Calculated properties

Task: estimate the BLYP result for the (001) surface of rock-salt MgS (Fm-3m) (10.4 Å film).
Answer: surface formation energy 0.31 J/m^2

Task: estimate the PBE result for CdHgS2(11-20) (R3m, No. 160) (6.2 Å film).
Answer: ionisation energy 5.69 eV